First-principles data

Within RPBE//rev-vdW-DF2, BH2OC(CH3)(CHC(CH3)(O))* → acac* + BH2* on Cu(111) (acac: acetylacetonate) (remark: not checked against measurements) is found to have a reaction energy (each species adsorbed separately) of 0.81 eV.

Within ωB97M-V//ωB97X-D3(BJ), gaseous Fe(O2CH) (name: (formato)iron) (remark: the quartet is spin-contaminated, so the true gap may differ much; a ground state's spin is unsure) is found to have an electronic energy of the quartet relative to the sextet of 0.05 eV.

gaseous IrCl2(OH) (name: dichloro(hydroxo)iridium) was studied in PBE0-D3(BJ)//ωB97X-D3(BJ) (remark: a ground state's spin is unsure), where its electronic energy of the triplet relative to the singlet equals 0.10 eV.

Bis(ethylcyclopentadienyl)ruthenium adsorbed on a full inhibitor layer of trimethoxy(propyl)silane (bound by Si(nPr)(OMe)3 → SiC6H15O3* + ½ H2; 1.9 per nm²), less one molecule per cell, on bare Ru(0001) (1.57 nm² cell, gas at 10 Pa) was studied in transition-state theory on r²SCAN+rVV10 (remark: not checked against measurements; with estimated vibrations), where its log10 of the equilibrium fractional coverage by the intact molecule, ignoring reactions (250 °C) equals -0.4.

Within DFT-r2SCAN, an O atom (of a hydroxyl; neighbours In at 2.16 Å (which has 5 O), In at 2.18 Å (5 O); H at 0.982 Å; 0.98 Å from the defect) at an O vacancy holding two H (charge +2; as one H on metal and a hydroxyl; the missing O was bonded to 3 In and 1 Ga; nearest metals In at 2.2 Å, In at 2.2 Å, In at 2.3 Å, Ga at 2.4 Å and In at 3.1 Å) in amorphous In-Ga-Zn oxide (In:Ga:Zn = 4:1:1) (remark: not checked against measurements; a learned potential made the glass; without the cell's charged background, about 0.2 eV higher per unit of positive charge; with the core hole its sign may differ) is found to have an initial-state O 1s binding-energy shift (relative to its element's mean in the defect-free film) of 0.77 eV and an initial-state O 1s binding-energy shift (relative to the same atom without the defect) of 1.05 eV.

the gas-phase dissociative electron attachment e⁻ + HfCp2(OMe)2 → HfCp2(OMe)⁻ + OCH3 was studied in B2GP-PLYP-D3(BJ)//ωB97X-D3(BJ) (remark: not checked against measurements), where its thermochemical threshold energy at 0 K equals 4.33 eV.

Within r²SCAN+rVV10, initially bare α-Al2O3(0001), after adsorbing 2.9 HBr per nm² (1.37 nm² cell) (remark: from a provisional projection) is found to have a mean ICOHP of the intact back bonds to Al before the modification (surface O bonded to 1 H of the added atoms) of -5.83 eV and a mean ICOHP of the intact back bonds to Al after the modification (surface O bonded to 1 H of the added atoms) of -4.01 eV.

A Si atom (bonded to 4 O at 1.56 to 1.88 Å; 2.9 Å from the defect's centre; 4.9 Å into the amorphous SiO2 from the interface) at an O vacancy (charge +2; 4.4 Å into the amorphous SiO2 from the interface) in a stack of a-SiO2 on a-InGaZnO4 (model 2) was studied in HSE06 ΔSCF (remark: atoms' shifts narrowly missed their lab check; one small model of the interface; not converged with the cell's size; the frozen core made Si's shifts 12% too large in test molecules), where its core-level Si 2p binding-energy shift (relative to the same atom without the defect) equals 2.37 eV.

the gas-phase reaction GaBr3(NH3) → GaBr3 + NH3 was studied in ωB97M(2)//PBE0-D3(BJ) (remark: this method missed its lab check), where its bond dissociation enthalpy at 298 K equals 121.1 kJ/mol.

Within RPBE on rescaled r²SCAN geometries, a freestanding 0.72-nm-thick (0001)-oriented thin film of NTa in #187 (5-atomic-layer slab, Ta termination on both surfaces, ordered Cl overlayer adsorbed on the upper one at a coverage of 6.7 atoms/nm², 300 K, current ∥ [1-100]) (remark: not checked against measurements; a slightly lower magnetic state may exist; the adsorbed atoms are so close that they probably repel and overlap; for the clean film: functionals differ widely on its moments) is found to have a ratio to the clean film's ballistic conductance (along the same crystal direction) of 0.561.

the gas-phase electron-impact dissociative ionization SiHCl3 + e⁻ → Cl⁺ + SiHCl2 + 2e⁻ was studied in B2GP-PLYP-D3(BJ)//ωB97X-D3(BJ) (remark: not checked against measurements), where its thermochemical threshold energy at 0 K equals 17.54 eV.

the surface reaction N2H4(ads) + F(ads) → NH2NH(ads) + HF(ads) on Mo(321) was studied in harmonic transition-state theory on optB88-vdW//rev-vdW-DF2 (remark: the same calculation in rev-vdW-DF2 missed its lab check on barriers), where its log10 of the forward rate constant in s⁻¹ (200 °C, per site at unit coverages) equals -0.2, its log10 of the forward rate constant in s⁻¹ (300 °C, per site at unit coverages) equals 2.2, its log10 of the forward rate constant in s⁻¹ (400 °C, per site at unit coverages) equals 3.8 and its log10 of the backward rate constant in s⁻¹ (300 °C, per site at unit coverages) equals 10.3.

the gas-phase dissociative electron attachment e⁻ + isoprene → CH2CHCCH2 + CH3⁻ (parent molecule: 2-methyl-1,3-butadiene) was studied in ωB97M-V//ωB97X-D3(BJ) (remark: not checked against measurements), where its thermochemical threshold energy at 0 K equals 3.77 eV.

Within r²SCAN+rVV10, an N atom (in C2H6N; bonded to 2 C, and to Ti of the surface) of reacted Sn(NMe2)4 (split into C6H18N3Sn (on Ti) and C2H6N (on Ti)) on pristine TiN (100) facet (coverage 0.86 × 10¹⁴ cm⁻²) (remark: other products may be lower) is found to have a bond length N-C of 1.44 Å, a bond length N-Ti (to the surface) of 2.00 Å and a height above the adsorbate-free surface's top heavy atom of 2.1 Å.

Within DFT-r2SCAN, a Zn atom (bonded to 4 O; 3.95 Å from the defect) at interstitial H (charge +1; as a hydroxyl; nearest metals Ga at 2.4 Å, In at 2.6 Å, Ga at 2.8 Å, Ga at 2.9 Å and Zn at 3.0 Å) in am-InGaZnO4 (remark: not checked against measurements; a learned potential made the glass; includes a lasting rearrangement of the glass; without the cell's charged background, about 0.2 eV higher per unit of positive charge; with the core hole its sign may differ) is found to have an initial-state Zn 1s binding-energy shift (relative to its element's mean in the defect-free film) of 0.07 eV and an initial-state Zn 1s binding-energy shift (relative to the same atom without the defect) of -0.04 eV.

Within optB88-vdW//rev-vdW-DF2, adsorbed CH2C(CH2)NH2 on the Ni-terminated (100) surface of δ-Ni2Si (axis convention b < a < c) (remark: the same calculation in rev-vdW-DF2 missed its lab check) is found to have a formation energy (against CH4(g), NH3(g) and H2(g)) of 1.90 eV.

Butyltrihydroxysilane adsorbed on bare (110) face of tungsten (1.13 nm² surface unit cell) was studied in transition-state theory on r²SCAN+rVV10 (remark: the adsorbed molecule has a nearly broken bond), where its Arrhenius activation energy of molecular desorption (250 °C) equals 2.16 eV, its log10 of the prefactor of molecular desorption in s⁻¹ (250 °C) equals 20.8, its log10 of the rate constant of molecular desorption in s⁻¹ (150 °C) equals -4.9, its log10 of the rate constant of molecular desorption in s⁻¹ (250 °C) equals 0.0, its log10 of the rate constant of molecular desorption in s⁻¹ (350 °C) equals 3.4 and its log10 of the rate constant of molecular desorption in s⁻¹ (450 °C) equals 5.7.

Within r²SCAN+rVV10, (Sc, Ta) co-doped SrTiO3 perovskite (1 Sc and 1 Ta on Ti sites per 8 f.u.) (minimum-energy configuration among those examined, symmetry P1, at zero applied stress) (remark: not checked against measurements; functionals give different space groups) is found to have a share of O in the valence band edge of 0.97, a share of Ti in the conduction band edge of 0.81 and a share of Ta in the conduction band edge of 0.13.

Within r²SCAN ΔSCF, an O atom (neighbours Zn at 2.02 Å (which has 5 O), Zn at 2.04 Å (4 O), In at 2.11 Å (4 O), Zn at 2.19 Å (6 O); 2.56 Å from the defect) at interstitial H (charge -1; as H on metal; nearest metals Zn at 1.7 Å, In at 1.8 Å, Zn at 2.6 Å, Ga at 3.2 Å and Zn at 3.2 Å) in a-InGaZnO (In:Ga:Zn = 1:1:4) (remark: not checked against measurements; a learned potential made the glass; usually not the lowest form at this charge; without the cell's charged background, about 0.2 eV higher per unit of positive charge) is found to have a core-level O 1s binding-energy shift (relative to its element's mean in the defect-free film) of -1.05 eV.

Within CCSD(T)//ωB97X-D3(BJ), gaseous SeHCl (name: chlorohydridoselenium) (remark: not checked against measurements) is found to have a vertical ionization energy of 9.56 eV, an adiabatic ionization energy of 9.50 eV, a vertical electron affinity of 0.32 eV and an anion vertical detachment energy of 2.87 eV.

gaseous ZrF3(NH2) (name: amidotrifluorozirconium) was studied in ωB97M-V//ωB97X-D3(BJ), where its N 2p share of the orbital emptied by vertical ionization equals 86 %, its Zr 4d share of the orbital emptied by vertical ionization equals 8 % and its root-mean-square radius of the orbital emptied by vertical ionization equals 1.2 Å.

an isolated pair of neutral Mg and Cd atoms (lowest electronic state found, head-on collision, by centre-of-mass energy) was studied in scalar-relativistic LDA (remark: not checked against measurements), where its distance of closest approach (at 1000 eV) equals 0.516 Å and its distance of closest approach (at 3000 eV) equals 0.3464 Å.

scission of SiICH2CHCH2* into SiCH2CHCH2* and I* on Si-terminated MnP-type RhSi(011) (cell axes ordered b < a < c) was studied in optB88-vdW//rev-vdW-DF2 (remark: not checked against measurements), where its reaction energy (each species adsorbed separately) equals -0.01 eV.

Within harmonic transition-state theory on RPBE//rev-vdW-DF2, the surface reaction CCHCHCCCHO(ads) + O(ads) → CCHCHCCCO(ads) + OH(ads) on Ir(211) is found to have a log10 of the forward rate constant in s⁻¹ (200 °C, per site at unit coverages) of -4.2, a log10 of the forward rate constant in s⁻¹ (300 °C, per site at unit coverages) of -1.2, a log10 of the forward rate constant in s⁻¹ (400 °C, per site at unit coverages) of 1.0 and a log10 of the backward rate constant in s⁻¹ (300 °C, per site at unit coverages) of -2.2.